Simulation summary

Calculations on the reaction Pt(CH3)2(cod)* → Pt(cyclo[CH2CH2CHCHCH2CHCHCH])(CH3)2* + H* on Pt(111) (cod: 1,5-cyclooctadiene) with rev-vdW-DF2 (remark: it probably has a faster way to split) yield a d(C–H) at the transition state for the bond being cleaved of 2.58 angstrom, a modulus of the imaginary harmonic frequency of the transition structure on a rigid slab of 221 1/cm, a total net Bader charge of the adsorbed species in the TS geometry of 0.44 e and a zero-point energy correction to the forward activation energy of -0.14 eV.
With DD-r2SCAN, we obtain for Fe on Ge's site in rutile GeO2 (space group P42/mnm) (net spin 2 μB at charge 0 and 3 μB at charge -1, in a metastable form at charge -1) (remark: a lower electronic state was found) a (0/−) thermodynamic transition level above the valence band edge of 2.12 eV and a (0/−) thermodynamic transition level below the conduction band edge of 2.88 eV.
Calculations on the band of the symmetric C-H stretch of CH3 bonded to C (one mode per cell) at the reacting site after the step O-MoCl4* + AlEt3 → O-MoEtCl3* + AlEt2Cl (earlier: MoCl5 binds at O-H and loses Cl as HCl) on Q³ α-cristobalite SiO$_2$(101) surface (4.9 SiOH nm⁻²) (1.6 nm² surface cell) with PBEsol (remark: not checked against measurements; another conformer than in r2SCAN+rVV10; the product may have lower forms) yield an infrared band strength per cell for out-of-plane polarisation of 0.0 km/mol.
Calculations on an O atom (neighbours Ga at 1.85 Å (which has 4 O), Zn at 1.98 Å (4 O), Zn at 1.98 Å (4 O), Zn at 2.33 Å (5 O)) in Ga-Zn-O in the amorphous phase (Ga:Zn at. ratio 1:5) (melt-quench model no. 7, without defects, 1 eV smearing, energy calibration from the experimental ZnO peak position) with r2SCAN with half a core hole (remark: such values missed their lab check; a learned potential made the glass) yield a photon energy at which the O K-edge absorption cross section first reaches 0.25 Mb of 532.21 eV, an O K-edge XAS centroid (528–548 eV) of 538.85 eV, an energy position of peak 1 of 2 in the O K-edge X-ray absorption near-edge structure of 536.1 eV and an E$_{peak}$ (O K-edge XAS, 2nd of 2 peaks) of 544.3 eV.